Within PBEsol+D3(BJ), In3Ga2AlP2As4 (P1) is found to have a formation energy referenced to the R3 phases of Ga5AlP2As4 and In5AlP2As4 of 5.134 meV/atom.